* tetragonal Fe2NiW intermetallic in P4/mmm: WC (remark: doubtful: it includes the strain energy of another functional's geometry) formation energy referenced to the Pm-3m phases of Fe3W and Ni3W -73.55 meV per atom
* FeNi2W in P4/mmm: MACE-MPA-0 (machine-learned potential) (remark: doubtful: the cell and its end members may not have kept one structure) formation energy referenced to the Pm-3m phases of Fe3W and Ni3W -91.82 meV per atom